Simulation summary

Formula	Space group	System	Functional	Remark	Result
α-cristobalite SiO2(101) with 2.4 OSiMe3 and 2.4 OH per nm²	-	S atom (bonded to O of the surface; accepting 2 H bonds from O) of adsorbed atomic S, coverage 0.61 per nm²	r2SCAN+rVV10	one of several forms of this termination; at best metastable, as a reacted form is lower	bond length S-O (to the surface) 1.81 Å; shortest hydrogen-bond length from H to its acceptor (accepted from O) 2.16 Å; height above the adsorbate-free surface's top heavy atom -2.3 Å
ligand redistribution WO2Cl2(g) + Ga(CH3)3(g) → WO2(CH3)Cl(g) + Ga(CH3)2Cl(g)	-	-	ωB97X-D3(BJ)	-	W-C distance (new bond in the first product) 2.10 Å; W-C Mayer bond order (new bond in the first product) 1.06; Hirshfeld charge on the W in the first product 0.79 e; Ga-Cl distance (new bond in the second product) 2.17 Å; Ga-Cl Mayer bond order (new bond in the second product) 1.04; Hirshfeld charge on the Ga in the second product 0.53 e
Mg_4 adsorbed on pristine β-Si3N4(0001)	-	lowest-energy isomer identified, without surface reaction	GGA-PBEsol	the same calculation in r2SCAN+rVV10 missed its lab check; the surface is metastable, as it has a lower form	energy per atom relative to the bulk metal -1.46 eV; binding energy per atom against free atoms (positive if bound) 3.18 eV; energy to split into adsorbed clusters of 2 and 2 atoms 0.01 eV
gas-phase abstraction Pt(CH3)2(cod) + O → Pt(CH2)(CH3)(cod) + OH	-	cod: 1,5-cyclooctadiene	transition-state theory with Eckart tunneling on PBE0-D3(BJ)//ωB97X-D3(BJ)	not checked against measurements	log10 of the rate constant in cm³ molecule⁻¹ s⁻¹ (100 °C, high-pressure limit) -10.5; log10 of the rate constant in cm³ molecule⁻¹ s⁻¹ (200 °C, high-pressure limit) -10.8; log10 of the rate constant in cm³ molecule⁻¹ s⁻¹ (300 °C, high-pressure limit) -11.0; log10 of the rate constant in cm³ molecule⁻¹ s⁻¹ (400 °C, high-pressure limit) -11.1
Tb-substituted polar orthorhombic Hf0.5Zr0.5O2 with Tb on 6.25% of cation sites and 1.56% of the O sites vacant to compensate it	-	stress-free, one SQS (Hf15Zr15Tb2O63), homogeneous switching, polar layers become spacers and spacers become polar	r2SCAN+rVV10	-	mean travel of the anions relative to the cations 0.534 Å; effective charge of an anion over its travel -1.96 e
monoclinic (P21/c) HfO2 with N on 3.12% of the anion sites and compensating vacancies on 1.56% of the O sites	-	clamped to the polar phase's (001) plane at 0% biaxial strain, in its own lowest orientation, Hf32O61N2 cell	r2SCAN+rVV10	-	volume per cation site 34.12 Å³; mean in-plane stress (positive if tensile) -1.0 GPa
amorphous gallium-zinc oxide (5:1 Ga:Zn)	-	Zn atom (bonded to 4 O; 3.75 Å from the defect) at interstitial H (charge -1; as a hydroxyl; nearest metals Ga at 2.5 Å, Zn at 2.5 Å, Ga at 2.6 Å, Ga at 2.7 Å and Ga at 2.9 Å)	r²SCAN	not checked against measurements; a learned potential made the glass; metals trap two of the electrons; without the cell's charged background, about 0.2 eV higher per unit of positive charge; with the core hole its sign may differ	initial-state Zn 1s binding-energy shift (relative to its element's mean in the defect-free film) 0.20 eV; initial-state Zn 1s binding-energy shift (relative to the same atom without the defect) 0.04 eV
amorphous In-Ga-Zn-O (In:Ga:Zn = 3:2:1)	-	In atom (bonded to 5 O; 3.99 Å from the defect) at an O vacancy (charge 0; the missing O was bonded to 3 In and 1 Ga; nearest metals In at 1.9 Å, In at 2.1 Å, In at 2.4 Å, Ga at 2.4 Å and Ga at 3.7 Å)	HSE06 on r2SCAN geometries	such values missed their lab check, which had only other elements; a learned potential made the glass; it may ionize in a larger cell	quadrupole coupling C_Q of ¹¹⁵In 75 MHz
monoclinic As2Se3	P21/c	Re on As's site, on the 4e site with 3 Se neighbours at a mean 2.43 Å	DD-RSH-CAM	a lower state may be missing; spin-orbit coupling matters here, and is left out; less sure for a partly filled d or f shell	transition level above valence band (+1/0) 0.99 eV; transition level below conduction band (+1/0) 1.17 eV; transition level above valence band (0/-1) 1.35 eV; transition level below conduction band (0/-1) 0.81 eV
zirconium oxide (ZrO2)	P4_2/nmc	Nb-on-Zr substitution (Nb(Zr))	r²SCAN	the spin is unsure; a lower state may be missing	unpaired electrons (charge -3) 0.0
Be+Ge co-substituted AlN in the zinc blende structure (cation site fractions: Be 4.17%, Ge 4.17%)	-	no applied stress, one SQS realization with cell contents Al44Be2Ge2N48	DFT-LDA	not checked against measurements	lattice constant a 4.331 Å
net reaction Pt(PF3)4(g) + 2O2(g) = Pt(s) + 4POF3(g)	-	-	rev-vdW-DF2	this method missed its lab check, putting depositions too far uphill	electronic reaction energy -9.42 eV; reaction free energy with each gas at 1 bar (200 °C) -9.89 eV; reaction free energy with each gas at 1 bar (300 °C) -9.99 eV; reaction free energy with each gas at 1 bar (400 °C) -10.08 eV
layered hexagonal (held flat) Al0.75Sc0.25N with Si on 6.25% of the cation sites and compensating vacancies on 2.08% of the cation sites	-	clamped to the wurtzite phase's (0001) plane at +1% biaxial strain, one quasi-random Al32Sc12Si3N48 cell	r2SCAN+rVV10	not checked against measurements	energy relative to the wurtzite film 224.9 meV per formula unit
CuAu-type InGaAs2	-	Si-vacancy pair (Si(In)–v(In)), In and Ga in alternate (001) planes (the real alloy is mostly random), charge -2, atom: Si with 4 As at 2.39 to 2.43 Å, part of the defect	r2SCAN ΔSCF	such values missed their lab check; one k-point can split like atoms by about 0.3 eV; the frozen core may make Si's shifts 10 to 20% too large	core-level Si 2p binding-energy shift (relative to Si on Ga's site at charge +1) -0.89 eV; initial-state part of the Si 2p shift (relative to Si on Ga's site at charge +1) -0.89 eV; final-state (screening) part of the Si 2p shift (relative to Si on Ga's site at charge +1) 0.00 eV
initially bare GaN(10-10) surface at HBr coverage of 3.0 nm⁻²	-	cell area 0.99 nm²	r2SCAN+rVV10	-	highest occupied level of the slab's upper half (relative to vacuum) -6.86 eV; lowest unoccupied level of the slab's upper half (relative to vacuum) -3.97 eV
single Co adatom on 1 ML pseudomorphic Ru/Mo(110)	-	-	transition-state theory on PBEsol	not checked against measurements; the adatom is partly embedded, or the surface buckles under it; probably depends on the cell's size; the added element's arrangement is assumed; the prefactor is assumed, and may be tenfold off	rate per path of exchange with a surface atom (25 °C) 3000 s⁻¹; rate per path of exchange with a surface atom (100 °C) 280000 s⁻¹; rate per path of exchange with a surface atom (250 °C) 5.4e+07 s⁻¹; rate per path of exchange with a surface atom (400 °C) 1.1e+09 s⁻¹